crystal & symmetry & theory & highest phonon frequency at q = 0 for the cell used in the calculation [cm-1] \\
\hline
orthorhombic Ge1 Li2 N2 O2 Zr1 & Pmm2 & r²SCAN & 703.9 \\